DFT results

According to ωB97M-V/SMD//B3LYP-D4, Int-1 in the solution-phase oxidation of the Cd-Te bond in the CdTe model Cd(OH)(H2O)2-TeH by Br2 in water (3 further explicit waters, etchant at 1 mol/L, multistep oxidation; at this point: with the bond whole and no new group other than water on the metal) has a Cd(central)–Te(leaving) Wiberg index of 0.34, an IAO charge on the central Cd atom of 1.48 e and a partial charge on the leaving tellurium from intrinsic atomic orbital analysis of 0.31 e.